DFT results

crystal & symmetry & system & theory & remark & common logarithm of the equilibrium Br-to-host atom ratio in solid solution at 100 °C & common logarithm of the equilibrium Br-to-host atom ratio in solid solution at 400 °C & common logarithm of the equilibrium Br-to-host atom ratio in solid solution at 800 °C \\
\hline
Rh & Fm$\bar{3}$m & Br$_{\mathrm{i}}$, under 1 bar of Br2, if no compound forms & DFT (r2SCAN) & not checked against measurements; the small cell strains the interstitial, raising its energy & -100.9 & -58.3 & -38.5 \\
CuAl$_2$ & I4/mcm & Br$_{\mathrm{i}}$, under 1 bar of Br2, if no compound forms & DFT (r2SCAN) & not checked against measurements; the small cell strains the interstitial, raising its energy & -39.9 & -24.4 & -17.1 \\